Simulation summary

Task: estimate the PBEsol ΔSCF on r2SCAN+rVV10 geometries result for a surface Zn atom (bonded to 2 F and O, and to O of the adsorbate; 0.2 Å below the adsorbate-free surface's top heavy atom) beside intact adsorbed iPrOH on fluorinated wurtzite ZnO(10-10), with 11.9 F per nm² (coverage 0.75 per nm²) (remark: its lab check passed, but had no case like this; the surface is metastable, as it has a lower form; its calibration, in a metal, may not carry over; a bond of the surface opens).
Answer: Zn 2p3/2 core-level binding energy (CLBE, from the surface's pre-adsorption vacuum level, aligned to one measured peak) 1028.48 eV